TiCrV2O8 (C2/m) by SevenNet-0 (machine-learned potential) (remark: doubtful: the cell and its end members may not have kept one structure) -> excess enthalpy over a mechanical mixture of Cmcm CrVO4 and Cmcm TiVO4 11.89 meV/atom